First-principles data

Ni<sub>2</sub>SnO<sub>4</sub> (Cmmm, no. 65) by r2SCAN+U -> volume 11.2 Å³ per atom
La<sub>2</sub>I<sub>3</sub>Br<sub>2</sub> (P2<sub>1</sub>/m, no. 11) by r2SCAN+D4 (remark: the magnetic order is undecided) -> net moment 0.00 μB per atom
CF<sub>4</sub> (I-42m, no. 121) by r2SCAN+rVV10 -> calculated least direct gap 10.74 eV
Cu<sub>5</sub>AgP<sub>2</sub> (P4/mmm, no. 123) by r2SCAN+rVV10 -> density 8.01 g/cm³, energy above competing phases 214 meV/atom, cohesive energy 3.74 eV/atom, states at Fermi level 0.31 per eV per atom
SnMoO<sub>5</sub> (P2<sub>1</sub>, no. 4) by r2SCAN+rVV10 -> net moment 0.00 μB per atom
LaCu<sub>2</sub>O<sub>4</sub> (C2/c, no. 15) by r2SCAN+U -> bulk modulus 156 GPa
FeScTaO<sub>5</sub> (P-1, no. 2) by r2SCAN+U -> largest atomic moment 3.49 μB, lead of parallel spins over the best other order -8 meV per magnetic atom
NbW<sub>2</sub>CoB<sub>3</sub> (Cmcm, no. 63), (001) surface by r²SCAN -> surface energy 3.45 J/m²
BeCN<sub>2</sub> (Cmc2<sub>1</sub>, no. 36) by r2SCAN+rVV10 -> energy of formation -0.65 eV per atom
RbK2LiGe2Si2 (013) (#62) by r²SCAN (remark: perhaps lowered by a distortion) -> surface energy 0.37 J/m²
Ca<sub>3</sub>RhBi<sub>3</sub> (Cmcm, no. 63) by r²SCAN -> density 6.61 g/cm³, energy above competing phases 66 meV/atom, cohesive energy 3.42 eV/atom, states at Fermi level 0.35 per eV per atom
LiSr6Ca4Cr6O26 (P-3), (10-10) surface by r²SCAN -> surface energy 0.63 J/m²
LiBe4H5(BH4)4 (P-4) by r2SCAN, harmonic -> lowest optical phonon at Γ (negative if imaginary) by r2SCAN 51 cm⁻¹, highest phonon at Γ without the LO shift by r2SCAN 2604 cm⁻¹, lowest phonon among the waves that double the cell (negative if imaginary) by r2SCAN 15 cm⁻¹, most imaginary phonon (negative, or 0 if there is none) by r2SCAN 0 cm⁻¹, top of the phonon spectrum by r2SCAN 2605 cm⁻¹, mean phonon frequency by r2SCAN 1072 cm⁻¹
YFe<sub>3</sub>Si<sub>2</sub> (P6/mmm, no. 191) by r²SCAN -> gain of a spin spiral over the lowest collinear order 0.0 meV per magnetic atom, twist of the spin spiral 0 ° per nm, angle from collinear of the spiral's nearest spins that turn 0.00 °, share of a twist's cost that competing couplings take away 5 %
NaSi2N3 (Cmc21) by G0W0@r2SCAN -> calculated least direct gap by G0W0 with spin-orbit coupling 6.65 eV, calculated excess of the least direct gap over the band gap by G0W0 with spin-orbit coupling 0.08 eV
LiCu<sub>3</sub>Ga<sub>4</sub>S<sub>8</sub> (P-4, no. 81), reaction: uptake_O2 by the RPA on a reaction (on r2SCAN's orbitals) -> energy given off on taking up O2 by the RPA 4.39 eV per molecule
Ni<sub>3</sub>CoO<sub>4</sub> (R-3m, no. 166), (101) surface by r²SCAN -> surface energy 1.07 J/m²
ZrIrS<sub>4</sub> (P2/m, no. 10) by r2SCAN+rVV10 -> energy of formation -0.99 eV per atom
Ac<sub>2</sub>Ni<sub>3</sub>O<sub>9</sub> (I23, no. 197) by r²SCAN -> net moment 0.00 μB per atom
YRuVO6 (Pna21) by r²SCAN -> largest atomic moment 0.98 μB, magnetisation 0.00 T, lead of parallel spins over the best other order -47 meV per magnetic atom
TiNbNi<sub>2</sub> (P2<sub>1</sub>/c, no. 14) by r²SCAN -> density 7.83 g/cm³, energy above competing phases 17 meV/atom, cohesive energy 5.42 eV/atom, states at Fermi level 0.90 per eV per atom
CoAl2Si (Cmcm) by r²SCAN -> net moment 0.00 μB per atom
Cr<sub>3</sub>TeSe<sub>2</sub> (R-3m, no. 166), (01-12) surface by r2SCAN+rVV10 -> work function 4.61 eV
SiP<sub>2</sub>N<sub>4</sub>S (P2<sub>1</sub>, no. 4) by r2SCAN+rVV10 -> calculated band gap 2.88 eV